DFT results

SiC (silicon carbide) [F$\bar{4}$3m], aluminum on the silicon sublattice at the Si-core Lomer dislocation, Burgers vector 1/2⟨110⟩, line along ⟨110⟩, glide plane (001), core structure: 5/7 ring, one defect per 12.3 Å of line by DFT (r2SCAN) (remark: the crystal between the cell's cores is strongly sheared) -> d$_{NN}$(Al) at the dislocation core, q = -1 2.00 angstrom, q_Löwdin(Al) at the dislocation core, defect charge q = -1 0.79 e, lowest-energy site to core center distance (q = -1) 1.9 angstrom, ΔV/V (Voronoi) of its most favorable site in the clean core (q = -1) 14.5 %